formula; case; theory; result
gaseous W(CO)4(thf)⁻; anion of: tetracarbonyl(tetrahydrofuran)tungsten; ωB97M-V//ωB97X-D3(BJ); ground-state 2S + 1 value 2
gaseous Mn(NH2)(CO)3⁻; anion of: amidotricarbonylmanganese; ωB97M-V//ωB97X-D3(BJ); ground-state 2S + 1 value 2
gaseous Rh(CH3CH2O)Cl2; -; ωB97M-V//ωB97X-D3(BJ); 2S + 1 of the lowest-energy spin state 1